{"compound": "a-InGaZnO4 cooled at a rate of 3 × 10¹² K/s", "system": "O atom (bonded to 2 In, 1 Ga and 1 Zn; 3.19 Å from the defect) at interstitial H (charge +1; as a hydroxyl; nearest metals Ga at 2.3 Å, Ga at 2.4 Å, In at 2.6 Å, Ga at 3.0 Å and Ga at 3.0 Å)", "method": "LAK on r2SCAN geometries", "remark": "such values missed their lab check; a learned potential made the glass", "quadrupole coupling C_Q of ¹⁷O [MHz]": 2.76}